Calculated properties

We ran r2SCAN+rVV10//rev-vdW-DF2 on the reaction Mo(C6H6)2* → Mo(cyclo[CCHCHCHCHCH])(C6H6)* + H* on Mo(110) precovered with 4.6 O per nm² (1.75 nm² surface supercell) (remark: the same calculation in rev-vdW-DF2 missed its lab check on clean surfaces' barriers; any barrier to entering the layer is left out) and found that its TS energy vs. gas-phase reactant is -1.35 eV.
When gaseous Mo(C2H4) (name: (ethylene)molybdenum) is calculated with CCSD(T)//ωB97X-D3(BJ) (remark: not checked against measurements; a ground state's spin is unsure), the EA_adiab is 0.62 eV and the negative-ion vertical detachment energy is 0.59 eV.
We ran r2SCAN+rVV10 on a Ga atom (bonded to 3 Cl, and to O of the surface) of intact adsorbed GaCl3 on amorphous SiO2 with 4.1 OH groups/nm² (adsorption density 0.69 nm⁻²) (remark: one small patch, and a learned potential made the glass; the surface is metastable, as it has a lower form) and found that its Ga-Cl bond length (min) is 2.12 Å, its distance from Ga to its farthest bonded Cl neighbor is 2.19 Å, its distance from adsorbate Ga to the bonded surface O atom is 1.99 Å and its vertical position with respect to the top non-H surface atom prior to adsorption is 1.8 Å.
When an O atom (bonded to 4 In; 3.24 Å from the defect) at an O vacancy (charge +2; the missing O was bonded to 2 In, 1 Ga and 1 Zn; nearest metals In at 2.1 Å, In at 2.3 Å, Ga at 2.4 Å, Zn at 2.9 Å and Ga at 3.3 Å) in amorphous mixed oxide of indium, gallium and zinc in the atomic proportions 3:1:2 is calculated with r²SCAN (remark: such values missed their lab check; a learned potential made the glass; includes a lasting rearrangement of the glass), the ¹⁷O quadrupolar coupling constant C_Q is 1.67 MHz and the EFG asymmetry parameter η is 0.48.
We ran a collision-limit estimate on PBE0-D3(BJ) on the gas-phase reaction Rh(allyl)(C2H4)2 → Rh(allyl)(C2H4) + C2H4 (remark: not checked against measurements) and found that its upper-bound log10 k(p→∞) at 200 °C, with k in s⁻¹ is 4.8, its upper-bound log10 k(p→∞) at 300 °C, with k in s⁻¹ is 7.2 and its upper-bound log10 k(p→∞) at 400 °C, with k in s⁻¹ is 8.8.
When the gas-phase dissociative ionization e⁻ + norbornadiene → C7H7⁺ (SMILES C1=CC2C=C[C]1C2) + H + 2 e⁻ (parent molecule: bicyclo[2.2.1]hepta-2,5-diene) is calculated with B2GP-PLYP-D3(BJ)//ωB97X-D3(BJ) (remark: this method's mean absolute error is over its lab check's limit), the E_th (thermochemical, 0 K) is 11.85 eV.
When gaseous AuMe(CO) (name: carbonyl(methyl)gold) is calculated with ωB97X-D3(BJ), the ZPE is 1.190 eV, the lowest normal-mode frequency (harmonic) is 89 cm^-1 and the harmonic wavenumber of the highest-frequency mode is 3129 cm^-1.
We ran LAK on r2SCAN geometries on a Ga atom (bonded to 4 O; 3.73 Å from the defect) at an O vacancy holding one H (charge +1; as H on metal; the missing O was bonded to 2 Ga and 1 Zn; nearest metals Ga at 1.8 Å, Zn at 1.9 Å, Zn at 2.5 Å, Ga at 3.2 Å and Zn at 3.6 Å) in non-crystalline Ga-Zn oxide of metal composition Ga:Zn = 1:2 (remark: such values missed their lab check; a learned potential made the glass; includes a lasting rearrangement of the glass) and found that its nuclear quadrupole coupling constant C_Q of ⁷¹Ga is 11.5 MHz.
When inward transport of atomic hydrogen at the Mo3Si (110) facet terminated by silicon (H areal density 1.5 nm⁻², initial state: most stable surface site, final state: most stable subsurface site no deeper than 2.15 Å, no tunneling) is calculated with RPBE + harmonic transition-state theory on rescaled rev-vdW-DF2 geometries and vibrations (remark: not checked against measurements), the decimal logarithm of the rate constant k in reciprocal seconds at 200 °C is 2.8, the decimal logarithm of the rate constant k in reciprocal seconds at 300 °C is 4.6 and the decimal logarithm of the rate constant k in reciprocal seconds at 400 °C is 5.8.
When the HSCHCH2SH + H⁺ + 2e⁻ channel in the electron ionization of gas-phase HSCH2CH2SH (parent molecule: 1,2-ethanedithiol) is calculated with r2SCAN-D4//ωB97X-D3(BJ) (remark: not checked against measurements), the E_th (thermochemical, 0 K) is 17.29 eV.
We ran PBEsol at r2SCAN's lattice on an interstitial C atom neighboring a C substitutional in Si (charge 0, D2d symmetry, local vibrational mode: the highest of 3, mainly a stretch of C-C) (remark: the ground state's spin is unsure) and found that its harmonic frequency calculated in the 64-atom host supercell with one k-point is 1159 cm^-1.
When gaseous SiF(OH)2 (name: fluorodihydroxosilicon) is calculated with ωB97M-V//ωB97X-D3(BJ), the cation relaxation energy (E_relaxed − E_neutral geometry) is -1.54 eV and the anion relaxation energy (E_relaxed − E_neutral geometry) is -0.72 eV.
When gaseous IO2 (name: iodine dioxide) is calculated with CCSD(T)//ωB97X-D3(BJ) (remark: not checked against measurements), the vertical ionization potential is 10.03 eV, the adiabatic ionisation energy is 10.02 eV, the electron affinity at the fixed neutral geometry is 2.32 eV, the EA_adiab is 2.55 eV and the negative-ion vertical detachment energy is 2.56 eV.
We ran ωB97M-V//ωB97X-D3(BJ) on the gas-phase dissociation VO(OiPr)⁻ → V(OiPr)⁻ + O (remark: not checked against measurements) and found that its ΔE_diss(0 K) is 6.83 eV.
When polar orthorhombic (Pca21) HfO2 with Lu on 3.12% of the cation sites and Nb on 3.12% of the cation sites (stress-free, one quasi-random Hf30LuNbO64 cell) is calculated with r2SCAN+rVV10, the volume per cation is 33.15 Å^3 and the d_polar, anion average, referenced to fluorite sites is 0.286 Å.
We ran HSE06 on wurtzite Al0.75Sc0.25N with Ti on 12.5% of the cation sites and compensating vacancies on 4.17% of the cation sites (stress-free, one quasi-random Al28Sc12Ti6N48 cell, single domain) (remark: not checked against measurements) and found that its stress-form piezoelectric constant (e31) is -0.59 C m⁻², its stress-form piezoelectric constant (e15) is -0.14 C m⁻² and its clamped-film piezoelectric coefficient e31,f is -3.91 C m⁻².